First-principles data

Compound; Symmetry; Theory; Result
tetragonal Ca3HfO7Ti; I4mm; r²SCAN; "mass density 4.886 g/cm3; mean nearest-neighbour distance 2.071 Å; a 3.972 Å; length of lattice vector c 19.76 Å; average Ca-site bond length (first coordination sphere) 2.720 Å"
Ga2PAs; Ima2; GGA-PBE; total energy with respect to the P-4m2-ordered phase 0.953 meV per atom